According to r2SCAN-D4//ωB97X-D3(BJ), the gas-phase oxygen transfer Ir(EtCp) + N2O → IrO(EtCp) + N2 (remark: the same calculation in ωB97M-V missed its lab check on activation energies; strong spin-orbit coupling is left out) has an activation enthalpy at 298 K (from separated reactants, triplet path) of -141.5 kJ/mol. According to r2SCAN+rVV10, layered hexagonal (held flat) Al0.67Sc0.33N with In on 16.7% of the cation sites (stress-free, one quasi-random Al24Sc16In8N48 cell) has a mean Bader charge of Al of 2.50 e, a mean Bader charge of Sc of 1.89 e, a mean Bader charge of In of 1.60 e and a mean Bader charge of N of -2.15 e.